DFT results

bare GaAs(110) surface, surface Ga atom (bonded to 3 As, and to F of the adsorbate; 0.3 Å below the adsorbate-free surface's top heavy atom) beside the adsorbed product of the step WF6 → WF5* + F*, surface coverage 0.74 nm⁻²; r2SCAN+rVV10 (remark: the product may have lower forms); length of the shortest gallium–arsenic bond: 2.42 Å; longest Ga–As bond length: 2.62 Å; bond length between surface Ga and adsorbate F: 1.77 Å